First-principles data

[HSE06] wurtzite-stannite Cu2HgSiS4, point defect C_{S} (site 3 of 3), 12.5% C substitution: cell parameter a = 7.655 angstrom, cell length b = 6.611 angstrom, unit cell dimension c = 5.978 angstrom, average of the 4 shortest interatomic distances from the doping site = 1.947 angstrom, change in average atomic volume = -3.498 %
[r²SCAN+D3(BJ)] 1T-HfS2 (P-3m1, no. 164), point defect Ge_{S}, 12.5% Ge substitution: cell parameter a = 3.624 angstrom, unit cell dimension c = 5.741 angstrom, average of the 3 shortest interatomic distances from the doping site = 2.758 angstrom, change in average atomic volume = -2.692 %
[HSE06] Ag2ZnGeSe4 (C2): cell parameter a = 8.509 angstrom, cell length b = 11.09 angstrom, unit cell dimension c = 6.018 angstrom, D_calc = 5.536 g/cc, ⟨d_NN⟩ = 2.461 angstrom, average distance d_avg from Ge to the 4 nearest atoms = 2.376 angstrom
[r2SCAN] tetragonal MgHf2In (P4/mmm, no. 123): cell parameter a = 4.355 angstrom, unit cell dimension c = 4.477 angstrom, D_calc = 9.702 g/cc, ⟨d_NN⟩ = 3.079 angstrom, average distance d_avg from Hf to the 12 nearest atoms = 3.108 angstrom
[r2SCAN] tetragonal TaIrCo6 (P4/mmm, no. 123): cell parameter a = 3.613 angstrom, unit cell dimension c = 7.333 angstrom
[r2SCAN] orthorhombic Sr2Ga3 (Cmcm, no. 63): cell parameter a = 4.798 angstrom, cell length b = 26.89 angstrom, unit cell dimension c = 4.321 angstrom, D_calc = 4.580 g/cc, ⟨d_NN⟩ = 2.858 angstrom, average distance d_avg from Ga to the 2 nearest atoms = 2.516 angstrom
[r2SCAN] orthorhombic Ag3PS4 (Pmn21, no. 31), point defect Sb_{S} (site 2 of 3), on 1 of 16 sublattice sites: cell parameter a = 7.699 angstrom, cell length b = 6.795 angstrom, unit cell dimension c = 6.650 angstrom, d_avg (doped site to nearest atom) = 2.524 angstrom, change in average atomic volume = 1.420 %
[r2SCAN] Be2Sn2P3As (C2): cell parameter a = 12.23 angstrom, cell length b = 5.463 angstrom, unit cell dimension c = 5.464 angstrom
[r2SCAN] trigonal AuAgF6 (P312, no. 149): cell parameter a = 5.135 angstrom, unit cell dimension c = 5.142 angstrom
[r2SCAN] CuSO4, nanosheet: cell parameter a = 4.738 angstrom, cell length b = 6.763 angstrom, vertical height h between the lowest and highest atoms = 2.966 angstrom
[r2SCAN] monoclinic ScAgP2O7 (C2, no. 5): cell parameter a = 6.813 angstrom, cell length b = 8.518 angstrom, unit cell dimension c = 4.668 angstrom
[r2SCAN] hexagonal NaBeAs (P63/mmc, no. 194), point defect Zn_{Na}, on 1 of 8 sublattice sites: cell parameter a = 3.805 angstrom, unit cell dimension c = 8.788 angstrom, average of the 12 shortest interatomic distances from the doping site = 3.066 angstrom, change in average atomic volume = -1.606 %
[HSE06] orthorhombic BaPbTi2O6 (Pmm2, no. 25): cell parameter a = 3.913 angstrom, cell length b = 5.663 angstrom, unit cell dimension c = 5.740 angstrom, D_calc = 7.000 g/cc, ⟨d_NN⟩ = 2.008 angstrom, average distance d_avg from Pb to the 11 nearest atoms = 2.796 angstrom
[r2SCAN] monoclinic BaAg2SiS3Se (Cm, no. 8), point defect As_{Se}, on 1 of 4 sublattice sites: cell parameter a = 8.037 angstrom, cell length b = 9.591 angstrom, unit cell dimension c = 6.287 angstrom, d_avg (doped site to nearest atom) = 2.285 angstrom, change in average atomic volume = -0.905 %
[r2SCAN] trigonal Ga7AlN5As3 (P3m1, no. 156), point defect In_{Ga} (next to 1 N), on 1 of 14 sublattice sites: cell parameter a = 7.017 angstrom, unit cell dimension c = 5.750 angstrom, d_avg (doped site to nearest atom) = 2.112 angstrom, change in average atomic volume = 1.833 %
[r²SCAN+D3(BJ)] monoclinic ordered Zr0.5Ti0.5Se2 (P2/m, no. 10): cell parameter a = 6.091 angstrom, cell length b = 3.669 angstrom, unit cell dimension c = 6.361 angstrom